Computed values

According to r2SCAN with semicore states, an O atom (bonded to 3 In and 1 Zn at 2.03 to 2.24 Å) in amorphous InGaZnO4 (defect-free, quenched sample 5) (remark: such values missed their lab check; a learned potential made the glass) has an oxygen-17 quadrupolar coupling C_Q of 2.76 MHz.